First-principles data

Formula; Case; Functional; Remark; Result
Ni–Ag pair (neutral atoms, isolated); lowest electronic state found, spin-unrestricted; scalar-relativistic r2SCAN; -; 2M_S at R = 2.2 Å 1
Ni–Cd pair (neutral atoms, isolated); lowest electronic state found, spin-unrestricted; scalar-relativistic LDA; unlike r2SCAN's; "2M_S at R = 0.3 Å 2; 2M_S at R = 1.1 Å 0.00; 2M_S at R = 2.4 Å 0.00"
Ar–Kr pair (neutral atoms, isolated); lowest electronic state found, spin-unrestricted; scalar-relativistic CCSD(T); unlike r2SCAN's; 2M_S at R = 1.1 Å 0.00
K–Cr pair (neutral atoms, isolated); lowest electronic state found, spin-unrestricted; scalar-relativistic LDA; unlike r2SCAN's; 2M_S at R = 1.5 Å 3